We ran r2SCAN molecular dynamics on the recoil ejection of AlCl from the surface of initially clean Al(111) with 7.3 Cl atoms added per nm² (kick along the outward normal to the group fragment of 1 Al and 1 Cl as a whole with ligands that it shared with its neighbours, which has 8 Al-Al and 1 Cl-Al bonds to the surface and whose Al lies 5.72 Å below the highest atom, 0.83 nm² cell at 0 K, one trajectory after a recoil of 3.503 eV) and found that its force pulling the fragment of 1 Al and 1 Cl back (at 171.07 fs) is 0.43 eV/Å, its force pulling the fragment of 1 Al and 1 Cl back (at 221.72 fs) is 0.22 eV/Å, its force pulling the fragment of 1 Al and 1 Cl back (at 284.05 fs) is 0.02 eV/Å and its force pulling the fragment of 1 Al and 1 Cl back (at 346.38 fs) is 0.05 eV/Å. When oxygen interstitial in the subsurface region of Rh(111) (weakest-bound O at 14.2 atoms/nm² (8/cell), most stable site at 2.15–4.3 Å depth, others still adsorbed) is calculated with rev-vdW-DF2, the O z-coordinate relative to the top atoms of the clean slab (positive towards vacuum) is -2.73 angstrom, the shortest O–Rh distance is 1.89 angstrom, the distance from O to its nearest O neighbor in the adlayer is 4.23 angstrom and the Bader net atomic charge Q(O) is -0.80 e. When an O atom (bonded to 4 In; 3.53 Å from the defect) at interstitial H (charge -1; as a hydroxyl; nearest metals Zn at 2.3 Å, Ga at 2.6 Å, In at 2.7 Å, In at 2.7 Å and In at 2.8 Å) in amorphous multicomponent oxide with In, Ga and Zn cations in a mole ratio of 1:2:1 is calculated with HSE06 on r2SCAN geometries (remark: such values missed their lab check; a learned potential made the glass; metals trap two of the electrons, and in HSE06 such forms are almost never as stable as charge +1; includes a lasting rearrangement of the glass), the ¹⁷O C_Q is -1.79 MHz. When SiH3SiH2SiH2 on Ni/Si-terminated NiSi(111) with 1.9 dmap nm⁻² preadsorbed (1.54 nm² cell, dmap: 1-dimethylamino-2-propoxide) is calculated with rev-vdW-DF2 (remark: the layer has a lower arrangement that the search missed), the Bader charge on the adsorbate (net) is -0.14 e, the work-function difference between the surface with and without the adsorbate is 1.07 eV and the harmonic ν_max of the adsorbate is 2143 cm⁻¹. When Au solute in Ni3Si (space group Pm-3m) (rich limits from the elemental reference phases or the onset of spontaneous vacancy formation, neglecting secondary compound phases) is calculated with optB86b-vdW on r2SCAN geometries (remark: the same calculation in r2SCAN missed its lab check; this route is in doubt), the equilibrium E_a for Ni-vacancy-assisted diffusion from the ground-state site, Ni-rich is 2.61 eV and the equilibrium activation energy for diffusion by the Ni vacancy mechanism, relative to its most stable site (Si-rich limit) is 1.79 eV. When vacancy-mediated migration of Pd in TaC (space group Fm-3m) (on the C sublattice, in a pair with one C vacancy) is calculated with PBEsol on r2SCAN geometries (remark: the same calculation in r2SCAN missed its lab check), the activation energy for diffusion with a frozen-in vacancy concentration is 3.08 eV. We ran r2SCAN on r2SCAN+rVV10 geometries on a C atom (in C4H10Al; bonded to 3 H and C; one of 2 alike) of the adsorbed product of the step AlEt3 → AlEt2* + Et* on clean (100) surface of TiN (adsorbed at a surface density of 0.86 × 10¹⁴ per cm²) (remark: the product may have lower forms; the hole is probably overscreened in this small cell) and found that its C Bader charge (core-hole state, incl. hole charge) is -1.11 e and its number of electrons gained by the adsorbate on core-hole formation from Bader analysis, which overestimates the charge transfer is 0.67. When a Si atom (in CH3Si; bonded to C, and to 4 Mo of the surface) of reacted SiMeCl3 (split into CH3Si (on Mo) and 3 × Cl (on Mo)) on pristine Mo(110) (adsorbed at a surface density of 0.89 × 10¹⁴ per cm²) is calculated with r2SCAN on r2SCAN+rVV10 geometries (remark: other products may be lower), the Bader effective charge of silicon in the ground state is 0.47 e, the Si Bader charge (core-hole state, incl. hole charge) is -0.26 e and the number of electrons gained by the adsorbate on core-hole formation from Bader analysis, which overestimates the charge transfer is 1.39. When Au migration by the interstitial mechanism in Ti2AlN (space group P63/mmc) is calculated with DFT-r2SCAN (remark: not checked against measurements), the activation energy for migration within the (001) plane is 0.16 eV and the formation energy of the highest transition state for Au migration, referenced to bulk Au is 1.62 eV. We ran DFT-r2SCAN on an O atom (bonded to 3 Ga; 2.88 Å from the defect) at an O vacancy (charge 0; the missing O was bonded to 1 Ga and 3 Zn; nearest metals Ga at 1.4 Å, Zn at 2.0 Å, Zn at 2.4 Å, Zn at 2.5 Å and Ga at 3.4 Å) in amorphous Ga-Zn oxide (Ga:Zn = 1:2) (remark: such values missed their lab check; a learned potential made the glass; includes a lasting rearrangement of the glass) and found that its ¹⁷O C_Q is 5.44 MHz and its EFG tensor asymmetry is 0.26. We ran HSE06+D3(BJ)//r2SCAN+rVV10 on a 4-atom In cluster on monolayer MoTe2 (lowest form found, unreacted with the surface) (remark: the same calculation in r2SCAN+rVV10 missed its lab check) and found that its E_b/n relative to isolated adatoms (positive = attractive) is 0.16 eV, its cluster binding energy per atom with respect to atoms in vacuum (> 0 if bound) is 1.91 eV and its fragmentation energy into adsorbed clusters of 2 and 2 atoms is 0.66 eV. We ran HISS on a Ge dangling bond back-bonded to three Ge atoms near the GeO2/Ge(001) interface (1.5 Å into the Ge from interface 2, total charge -1, reaction: Ge-H → bare Ge + H in a nearby bond) (remark: one path at one site in one model; the bonds that change differ from those named; the products have a lower arrangement; not checked against measurements) and found that its barrier height for the reverse reaction is 0.31 eV. When Al on Si's site at the perfect screw dislocation in Si (space group Fd-3m) (Burgers vector 1/2⟨110⟩, line along ⟨110⟩, core structure: glide set, reconstructed with a double period, one defect per 15.4 Å of line) is calculated with DFT-r2SCAN, the distance between Al and its closest neighboring atom at the core, charge -1 is 2.39 angstrom, the Löwdin charge on Al at the dislocation core in charge state -1 is 0.05 e, the lowest-energy site to core center distance (q = -1) is 0.9 angstrom and the percentage excess in Voronoi volume, in the pristine core, at its preferred site in charge state -1 is 4.7 %. When a Co interstitial defect in diamond-cubic Ge (space group Fd-3m) (at the measured lattice, charge +1, spin 1, about Td symmetry, nucleus: Co with 10 Ge at 2.52 to 2.85 Å, part of the defect and with the most spin) is calculated with r2SCAN on HSE06 geometries (remark: not checked against measurements), the C_Q(⁵⁹Co) is 0.00 MHz. We ran DFT-HSE06 on Li on C's site in C (space group Fd-3m) (net spin 3 μB at charge 0 and 2 μB at charge -1) (remark: the spin is unsure) and found that its ε(-/0) − E_v is 2.36 eV and its E_c − ε(-/0) is 2.94 eV. When the B–B complex (B_Al–B_Al) in wurtzite AlN (space group P6_3mc) (charge +1, spin 1/2, about C1 symmetry, nucleus: N with 4 Al at 1.87 to 1.90 Å, 2.92 Å from the atom with the most spin) is calculated with DFT-HSE06, the ¹⁴N Fermi contact hyperfine constant is 1.98 MHz, the axial part b of the ¹⁴N hyperfine interaction (A∥ = a_iso + 2b) is 1.57 MHz, the quadrupolar coupling constant C_Q for nitrogen-14 is 0.08 MHz, the spin-up minus spin-down electron count in the atom's Voronoi cell is 0.025 electrons, the spin-up minus spin-down s occupation in the atom's PAW sphere is 0.001 electrons and the integrated p spin density inside the atomic PAW sphere is 0.019 electrons. We ran DD-PBE0 on HSE06 geometries on the Al–Zr complex (Al_Si–Zr_Si) in quartz (SiO2) (space group P3_221) (charge 0, spin 1/2, about C1 symmetry, nucleus: Si with 4 O at 1.60 to 1.62 Å, 5.45 Å from the atom with the most spin) (remark: HSE06, which gave the structure, may spread the hole too far; the isotropic part lacks core polarization) and found that its isotropic part of the ²⁹Si hyperfine tensor is 0.33 MHz and its axial component b of the ²⁹Si hyperfine tensor (A∥ = a + 2b) is -0.15 MHz. We ran DFT-r2SCAN on the N–vacancy complex (N_O–V_Zn) in wurtzite ZnO (space group P6_3mc) (overall spin moment 1 μB when the defect charge is 0, 2 μB when it is -1, metastable arrangement when it is 0) (remark: one charge is never the lowest (negative U); may be a broken-symmetry spin state) and found that its offset ΔQ of the potential energy curve minima for charge states 0 and -1 is 0.72 amu^½ Å and its peak atomic displacement for the 0/-1 charge-state pair is 0.04 angstrom. We ran rev-vdW-DF2//r2SCAN+rVV10 on the etch step *Ru + *Br → RuBr(g) (the Ru is an adatom, and takes Br from the terrace) on Ru(10-10) with 1.1 Br/nm² on the terrace (0.92 nm^2 surface supercell) (remark: not checked against measurements; another form of the site takes a further ligand with no barrier; its electronic state is in doubt; r2SCAN+rVV10's magnetism here may be an artefact; the open-shell product is less sure) and found that its E_rxn to the isolated products is 6.71 eV. We ran r2SCAN + T-matrix and Boltzmann transport on a Cu-for-Si substitution in 4H-SiC (4H, hex. Si site, net charge -2, 1 unpaired spin, 1E+20 defects/cc, excl. free-carrier scattering, orientation avg.) (remark: this method missed its lab check on dopants that give free carriers; the defect's scattering is probably a little low; leaves out scattering by the defect's spin or reorientation; rough, as its electronic state depends on the k-points; sensitive to a small gap between the defect's levels) and found that its phonon thermal conductivity at 200 K is 257 W/mK, its phonon thermal conductivity at 400 K is 117 W/mK and its phonon thermal conductivity at 600 K is 81.6 W/mK. We ran DFT-r2SCAN on CdS (space group P63mc) (wurtzite structure, in shear on (10-10) along [-12-10], other stresses relaxed) and found that its G (small strain) is 16.4 GPa. When an O atom (bonded to 2 Ga and 2 Zn; to 2 Ga and 1 Zn without the defect; 3.11 Å from the defect) at interstitial H (charge +1; as a hydroxyl; nearest metals Zn at 2.5 Å, Zn at 2.5 Å, Ga at 2.7 Å, Zn at 2.9 Å and Zn at 3.3 Å) in amorphous GaZnO_x (Ga/Zn = 1/5) is calculated with LAK on r2SCAN geometries (remark: such values missed their lab check; a learned potential made the glass), the ¹⁷O C_Q is -3.48 MHz. When an In atom (with a share of the trapped electrons; neighbours O at 2.05, 2.15, 2.39 and 2.60 Å; nearest metal Zn at 2.55 Å; 3.89 Å from the defect) at an O vacancy holding one H (charge -1; as H on metal; the missing O was bonded to 3 In and 1 Zn; nearest metals In at 2.0 Å, Zn at 2.4 Å, In at 2.4 Å, In at 2.5 Å and Zn at 2.9 Å) in amorphous multicomponent oxide with In, Ga and Zn cations in a mole ratio of 2:1:3 is calculated with HSE06 ΔSCF on r2SCAN geometries (remark: not checked against measurements; a learned potential made the glass; metals trap two of the electrons, and in HSE06 such forms are almost never as stable as charge +1; includes a lasting rearrangement of the glass; without the cell's charged background, about 0.2 eV higher per unit of positive charge), the In 3d core-level shift (CLS) from the mean In binding energy in the pristine film is -0.11 eV. We ran HISS on a Hg-for-Ti substitution in tetragonal TiSrO3 (μ_tot(q = -1) = 1 μB, μ_tot(q = -2) = 0 μB) (remark: one charge is never the lowest (negative U); depends on the cell's size; may include a distortion of the host itself) and found that its offset ΔQ of the potential energy curve minima for charge states -1 and -2 is 3.66 amu^½ Å and its peak atomic displacement for the -1/-2 charge-state pair is 0.33 angstrom.